First-principles data

Compound & Case & Method & Remark & Result \\
\hline
an As dangling bond (backed by one As, one Ga and one In) with added H near the interface of Al2O3 on As-terminated In0.5Ga0.5As(001) & 0.9 Å into the In0.5Ga0.5As from interface 1, the upper As-terminated (001) face of In0.5Ga0.5As against Al2O3 & TASK & one site in one model; a lower structure may be missing; includes a wider rearrangement of the stack; the defect moves or rebonds away from this site; the same calculation in HSE06 missed its lab check & 0/-2 trap level above the In$_{0.5}$Ga$_{0.5}$As valence band edge 0.38 eV \\
otherwise Cl-terminated Si(001)-(2×1) & reaction NH3(g) → NH2* + H* (dissociative adsorption) at the two atoms of one dimer (bare Si and bare Si), simulation cell of area 2.36 nm² & transition-state theory on RPBE//r²SCAN+rVV10 & r2SCAN+rVV10 missed its lab check on barriers & log10 of the rate constant (s⁻¹) for reaction from the adsorbed state at 400 °C 6.4; log10 of the rate constant (s⁻¹) for reaction from the adsorbed state at 600 °C 7.9; log10 of the rate constant (s⁻¹) for reaction from the adsorbed state at 800 °C 8.9; log10 of the rate constant (s⁻¹) for reaction from the adsorbed state at 1000 °C 9.6 \\
Co(CH$_2$CHCH$_2$)(CO)* dissociation into Co(CO)* and CH$_2$CHCH$_2$* on the Al/Co-terminated CoAl(110) surface & - & optB88-vdW//rev-vdW-DF2 & the same calculation in rev-vdW-DF2 missed its lab check; a structure isn't fully relaxed & activation energy from the adsorbed reactant 0.75 eV \\
monoclinic HfO$_2$($\bar{1}$11) after fluorination to a coverage of 18.3 F/nm² & one impact of a neutral 15 eV Ar atom, incident along the normal, aimed at a point 0.1 Å from the highest Hf atom, on a line that passes 0.54 Å from F 1.8 Å above the top and 0.10 Å from Hf at the top, slab at 0 K, at the moment of the greatest force on the projectile & PBEsol on r²SCAN geometries & not checked against measurements; one trajectory, not a mean & potential energy relative to the slab at rest and the projectile at infinity 5.17 eV \\
gas-phase reaction SiH2(NEt2)2 + NH3 → SiH2(NH2)(NEt2) + HNEt2 & - & transition-state theory on ωB97M-V//PBE0-D3(BJ) & not checked against measurements; the barrier from the reactants' complex may be much higher & log10 of the reaction frequency per molecule (s⁻¹) in 100 Pa of co-reactant at 200 °C -11.4; log10 of the reaction frequency per molecule (s⁻¹) in 100 Pa of co-reactant at 300 °C -9.1; log10 of the reaction frequency per molecule (s⁻¹) in 100 Pa of co-reactant at 400 °C -7.5 \\
Hf-doped SrTiO$_3$ perovskite (1 Hf replacing Ti per 4 f.u.) & P1 phase under (111) epitaxial strain of +2%, referred to pseudocubic axes a ≤ b ≤ c & DFT-LDA & the same calculation in r2SCAN+rVV10 missed its lab check; for one orientation of the dopants; the cell is polar, so this may be a frozen ferroelectric's response; r2SCAN+rVV10 missed a lab check of how strain shifts anatase's soft mode; omits the quantum motion that keeps real SrTiO3 non-polar & frequency of the soft mode polarized along a 52 cm^-1; frequency of the b-polarised soft phonon 93 cm^-1; soft-mode frequency along the c axis 156 cm^-1; soft-mode dielectric strength normalised to the sum over all polar phonons (E ∥ a) 0.20; soft-mode share of the b-axis lattice permittivity 0.11; soft-mode fraction of the ionic dielectric constant along c 0.19 \\
amorphous SiO$_2$ surface bearing 4.1 OH groups per nm² & reaction O-H* + O-BCl2* → (O)2BCl* + HCl (later ligand exchange; following O-H* + BCl3 → O-BCl2* + HCl; the grafted B is bonded to one O and one OH of the surface), surface supercell of 1.45 nm² & ωB97M-V//r²SCAN+rVV10 & not checked against measurements; one patch of a glass that a learned potential made & reaction energy to the separated products -0.08 eV; surface reaction energy excluding product desorption -0.30 eV; energy needed to release the adsorbed product into the gas phase 0.22 eV \\
surface decomposition of CH$_3$CH(CH$_3$)CH$_3$* to CH$_3$CH(CH$_2$)CH$_3$* + H* on the Al termination of Al$_3$Ta(110) & - & r²SCAN+rVV10//rev-vdW-DF2 & the same calculation in rev-vdW-DF2 missed its lab check & activation energy from the adsorbed reactant 1.74 eV; TS energy vs. gas-phase reactant 1.39 eV \\